DFT results

Formula; Symmetry; Functional; Result
ZnAu₄Y₂Si₃; P4̄m2, No. 115; r2SCAN; "Si 3p orbital occupancy per atom 3.3; DOS-weighted average of E − E_F over occupied Si 3p states -3.89 eV"
Zn₂Ba₂P₂O; C2/m, No. 12; r2SCAN; "Ba 5p orbital occupancy per atom 5.9; centroid of the occupied Ba 5p PDOS (E_VBM = 0) -13.09 eV; Zn 3d orbital occupancy per atom 10; centroid of the occupied Zn 3d PDOS (E_VBM = 0) -6.80 eV; P 3p orbital occupancy per atom 4.8; centroid of the occupied P 3p PDOS (E_VBM = 0) -1.89 eV"
IrMgLa₂Sr; P4/mmm, No. 123; r2SCAN; "La 5d orbital occupancy per atom 2.4; DOS-weighted average of E − E_F over occupied La 5d states -1.85 eV; La 4f orbital occupancy per atom 0.2; DOS-weighted average of E − E_F over occupied La 4f states -1.95 eV; Ir 5d orbital occupancy per atom 8.1; DOS-weighted average of E − E_F over occupied Ir 5d states -2.94 eV"
ScSrNaCl₆; P3̄1c, No. 163; r2SCAN+rVV10; "Sc 3d orbital occupancy per atom 1.5; Cl 3p orbital occupancy per atom 5.6; centroid of the occupied Cl 3p PDOS (E_VBM = 0) -1.38 eV"
Pt₂Pd₄Nb; P1, No. 1; r2SCAN; "Nb 4d orbital occupancy per atom 3.9; DOS-weighted average of E − E_F over occupied Nb 4d states -3.53 eV; Pd 4d orbital occupancy per atom 9.2; DOS-weighted average of E − E_F over occupied Pd 4d states -3.07 eV; Pt 5d orbital occupancy per atom 9.0; DOS-weighted average of E − E_F over occupied Pt 5d states -3.34 eV"
MgPd5P; P4/mmm; r2SCAN; "Pd 4d orbital occupancy per atom 9.3; DOS-weighted average of E − E_F over occupied Pd 4d states -2.82 eV; P 3p orbital occupancy per atom 3.5; DOS-weighted average of E − E_F over occupied P 3p states -5.14 eV"
C₂H₈CaN₈O₆; C2/c, No. 15; r2SCAN+rVV10; "C 2p orbital occupancy per atom 2.1; centroid of the occupied C 2p PDOS (E_VBM = 0) -5.54 eV; O 2p orbital occupancy per atom 4.9; centroid of the occupied O 2p PDOS (E_VBM = 0) -3.63 eV; N 2p orbital occupancy per atom 2.9; centroid of the occupied N 2p PDOS (E_VBM = 0) -4.55 eV"
MnIn2SbO8; Cmmm; r2SCAN+U; "Sb 5s orbital occupancy per atom 0.7; DOS-weighted average of E − E_F over occupied Sb 5s states -7.86 eV; Sb 5p orbital occupancy per atom 1.0; DOS-weighted average of E − E_F over occupied Sb 5p states -4.42 eV; O 2p orbital occupancy per atom 4.9; DOS-weighted average of E − E_F over occupied O 2p states -2.37 eV"
CrPd14Bi; P4/mmm; r2SCAN; "Cr 3d orbital occupancy per atom 4.7; DOS-weighted average of E − E_F over occupied Cr 3d states -1.74 eV; Pd 4d orbital occupancy per atom 9.3; DOS-weighted average of E − E_F over occupied Pd 4d states -2.53 eV; Bi 6s orbital occupancy per atom 1.6; DOS-weighted average of E − E_F over occupied Bi 6s states -11.64 eV"
TlRbGeOSe₂; C2/m, No. 12; r2SCAN+rVV10; "Rb 4p orbital occupancy per atom 6.0; centroid of the occupied Rb 4p PDOS (E_VBM = 0) -10.62 eV; Tl 6s orbital occupancy per atom 1.9; centroid of the occupied Tl 6s PDOS (E_VBM = 0) -4.32 eV; Tl 6p orbital occupancy per atom 0.9; centroid of the occupied Tl 6p PDOS (E_VBM = 0) -1.88 eV"
Sn₃Ti₂; Cmce, No. 64; r2SCAN; "Ti 3d orbital occupancy per atom 3.0; DOS-weighted average of E − E_F over occupied Ti 3d states -1.39 eV; Sn 5s orbital occupancy per atom 1.5; DOS-weighted average of E − E_F over occupied Sn 5s states -7.39 eV; Sn 5p orbital occupancy per atom 2.7; DOS-weighted average of E − E_F over occupied Sn 5p states -3.09 eV"
Ni4PtZn5; P4/mmm; r2SCAN; "Ni 3d orbital occupancy per atom 9.1; DOS-weighted average of E − E_F over occupied Ni 3d states -1.80 eV; Pt 5d orbital occupancy per atom 9.3; DOS-weighted average of E − E_F over occupied Pt 5d states -3.54 eV; Zn 3d orbital occupancy per atom 10; DOS-weighted average of E − E_F over occupied Zn 3d states -7.45 eV"
SnAu₃La₂; Pmm2, No. 25; r2SCAN; "Sn 5s orbital occupancy per atom 1.4; DOS-weighted average of E − E_F over occupied Sn 5s states -7.61 eV; Sn 5p orbital occupancy per atom 2.9; DOS-weighted average of E − E_F over occupied Sn 5p states -2.54 eV"
BiAu₃; P6₃/mmc, No. 194; r2SCAN; "Au 5d orbital occupancy per atom 9.7; DOS-weighted average of E − E_F over occupied Au 5d states -4.29 eV; Bi 6s orbital occupancy per atom 2.0; DOS-weighted average of E − E_F over occupied Bi 6s states -11.02 eV; Bi 6p orbital occupancy per atom 3.2; DOS-weighted average of E − E_F over occupied Bi 6p states -3.74 eV"
Pa₂CoBiO₈; I4̄, No. 82; r2SCAN+U; "Bi 6s orbital occupancy per atom 1.8; centroid of the occupied Bi 6s PDOS (E_VBM = 0) -7.67 eV; Bi 6p orbital occupancy per atom 1.1; centroid of the occupied Bi 6p PDOS (E_VBM = 0) -4.37 eV; Co 3d orbital occupancy per atom 6.8; centroid of the occupied Co 3d PDOS (E_VBM = 0) -4.98 eV"
AuFe₂TlI₈; C2/m, No. 12; r2SCAN+U+rVV10; "Tl 6s orbital occupancy per atom 2.0; centroid of the occupied Tl 6s PDOS (E_VBM = 0) -4.61 eV; Tl 6p orbital occupancy per atom 0.9; Fe 3d orbital occupancy per atom 6.1; centroid of the occupied Fe 3d PDOS (E_VBM = 0) -5.84 eV; Au 5d orbital occupancy per atom 9.7"
C9H16O5; P21; r2SCAN+rVV10; "C 2p orbital occupancy per atom 2.7; centroid of the occupied C 2p PDOS (E_VBM = 0) -4.82 eV; H 1s orbital occupancy per atom 0.7; centroid of the occupied H 1s PDOS (E_VBM = 0) -4.80 eV; O 2p orbital occupancy per atom 4.6; centroid of the occupied O 2p PDOS (E_VBM = 0) -3.42 eV"
PuZn₃Cs₂F₁₂; C2/m, No. 12; r2SCAN+U; "Pu 5f orbital occupancy per atom 4.6; centroid of the occupied Pu 5f PDOS (E_VBM = 0) -2.32 eV; F 2p orbital occupancy per atom 5.7; centroid of the occupied F 2p PDOS (E_VBM = 0) -3.68 eV"
LiPbScO4; Imma; r2SCAN; "Pb 6s orbital occupancy per atom 0.9; centroid of the occupied Pb 6s PDOS (E_VBM = 0) -6.53 eV; Pb 6p orbital occupancy per atom 0.9; centroid of the occupied Pb 6p PDOS (E_VBM = 0) -2.99 eV; Sc 3d orbital occupancy per atom 1.1; centroid of the occupied Sc 3d PDOS (E_VBM = 0) -2.08 eV"
In₆Ir₆Ca; Immm, No. 71; r2SCAN; "Ir 5d orbital occupancy per atom 8.1; DOS-weighted average of E − E_F over occupied Ir 5d states -2.51 eV; In 5s orbital occupancy per atom 1.1; DOS-weighted average of E − E_F over occupied In 5s states -6.17 eV; In 5p orbital occupancy per atom 2.1; DOS-weighted average of E − E_F over occupied In 5p states -3.78 eV"
Mg₃₀CuCaO₃₂; P4/mmm, No. 123; r2SCAN+U; "Cu 3d orbital occupancy per atom 9.2; centroid of the occupied Cu 3d PDOS (E_VBM = 0) -3.50 eV; O 2p orbital occupancy per atom 5.5; centroid of the occupied O 2p PDOS (E_VBM = 0) -2.55 eV"
Mo₂MnKO₈; P1̄, No. 2; r2SCAN+U; "K 3p orbital occupancy per atom 6.0; centroid of the occupied K 3p PDOS (E_VBM = 0) -11.55 eV; Mn 3d orbital occupancy per atom 4.8; centroid of the occupied Mn 3d PDOS (E_VBM = 0) -3.52 eV; Mo 4d orbital occupancy per atom 3.4; centroid of the occupied Mo 4d PDOS (E_VBM = 0) -4.37 eV"
(H3O)2SiF6·2H2O; P21/c; r2SCAN+rVV10; "F 2p orbital occupancy per atom 5.6; centroid of the occupied F 2p PDOS (E_VBM = 0) -2.24 eV"
Ir₆RuFe₂; P1̄, No. 2; r2SCAN; "Fe 3d orbital occupancy per atom 6.6; DOS-weighted average of E − E_F over occupied Fe 3d states -3.30 eV; Ru 4d orbital occupancy per atom 7.3; DOS-weighted average of E − E_F over occupied Ru 4d states -3.18 eV; Ir 5d orbital occupancy per atom 7.9; DOS-weighted average of E − E_F over occupied Ir 5d states -3.89 eV"
Cu₂Ca₂SrSi₂; R3̄m, No. 166; r2SCAN; "Cu 3d orbital occupancy per atom 9.8; DOS-weighted average of E − E_F over occupied Cu 3d states -3.09 eV; Si 3p orbital occupancy per atom 4.0; DOS-weighted average of E − E_F over occupied Si 3p states -2.08 eV"
AlYbPO; Pmc2₁, No. 26; r2SCAN; "P 3p orbital occupancy per atom 4.0; centroid of the occupied P 3p PDOS (E_VBM = 0) -3.76 eV; O 2p orbital occupancy per atom 5.1; centroid of the occupied O 2p PDOS (E_VBM = 0) -7.15 eV"
Tl₃AgBa₂; Cm, No. 8; r2SCAN; "Tl 6p orbital occupancy per atom 2.4; DOS-weighted average of E − E_F over occupied Tl 6p states -1.85 eV"
ordered Mn₂Ga₀.₅Al₂.₅; C2/m, No. 12; r2SCAN; "Mn 3d orbital occupancy per atom 5.8; DOS-weighted average of E − E_F over occupied Mn 3d states -2.51 eV; Ga 4s orbital occupancy per atom 1.2; DOS-weighted average of E − E_F over occupied Ga 4s states -7.13 eV; Ga 4p orbital occupancy per atom 2.4; DOS-weighted average of E − E_F over occupied Ga 4p states -3.73 eV"
In₃Ni₂Y₃; P6̄2m, No. 189; r2SCAN; "Y 4d orbital occupancy per atom 2.2; DOS-weighted average of E − E_F over occupied Y 4d states -2.05 eV; Ni 3d orbital occupancy per atom 8.9; DOS-weighted average of E − E_F over occupied Ni 3d states -1.70 eV; In 5s orbital occupancy per atom 1.1; DOS-weighted average of E − E_F over occupied In 5s states -5.79 eV"
PaScBa₂S₆; P2₁/c, No. 14; r2SCAN+rVV10; "Ba 5p orbital occupancy per atom 6.0; centroid of the occupied Ba 5p PDOS (E_VBM = 0) -11.86 eV; Sc 3d orbital occupancy per atom 1.6; Pa 6d orbital occupancy per atom 2.9; Pa 5f orbital occupancy per atom 1.7; centroid of the occupied Pa 5f PDOS (E_VBM = 0) -1.14 eV"
Sc3Bi2; P4/m; r2SCAN+rVV10; "Sc 3d orbital occupancy per atom 1.9; DOS-weighted average of E − E_F over occupied Sc 3d states -1.75 eV; Bi 6s orbital occupancy per atom 1.7; DOS-weighted average of E − E_F over occupied Bi 6s states -11.49 eV; Bi 6p orbital occupancy per atom 4.0; DOS-weighted average of E − E_F over occupied Bi 6p states -3.05 eV"
Sb2(PO4)3; R-3; r2SCAN; "O 2p orbital occupancy per atom 4.9; centroid of the occupied O 2p PDOS (E_VBM = 0) -5.04 eV"